r2SCAN+rVV10 gives a dilute Sr solute in InBi (P4/nmm) (remark: it replaces Bi; with a chemical potential of -0.05 eV for the replaced atom) a heat of solution from its element of -1.43 eV.
r2SCAN meta-GGA predicts that a dilute P solute in alpha-Ta₅Si₃ (I4/mcm) (remark: it replaces Si; with a chemical potential of -1.54 eV for the replaced atom) has a heat of solution from its element of -1.74 eV.
r2SCAN meta-GGA gives a dilute Bi solute in Hf₅Ge₃ (P6₃/mcm) (remark: it replaces Ge; with a chemical potential of -1.13 eV for the replaced atom) a heat of solution from its element of 0.88 eV.
r2SCAN meta-GGA gives a dilute Ir solute in BaNb7O9 (P4/mmm) (remark: it replaces O; with a chemical potential of -4.47 eV for the replaced atom) a heat of solution from its element of 3.05 eV.
r2SCAN meta-GGA predicts that a dilute Ge solute in ε-Ag₃Sn (Pmmn) (remark: it replaces Sn; with a chemical potential of 0.0 eV for the replaced atom) has a heat of solution from its element of 0.49 eV.
r2SCAN meta-GGA predicts that a dilute Ca solute in CrSi (P213) (remark: it replaces Cr; with a chemical potential of -0.15 eV for the replaced atom) has a heat of solution from its element of 2.23 eV.
r2SCAN meta-GGA gives a dilute B solute on Ge's site in ThRh2Ge2 (I4/mmm) (remark: with a chemical potential of -0.73 eV for the replaced atom) a heat of solution from its element of 0.15 eV.
r2SCAN meta-GGA gives a dilute Pt solute in Cu₃AsS₄ (P-43m) (remark: it replaces As; with a chemical potential of -0.7 eV for the replaced atom) a heat of solution from its element of -0.72 eV.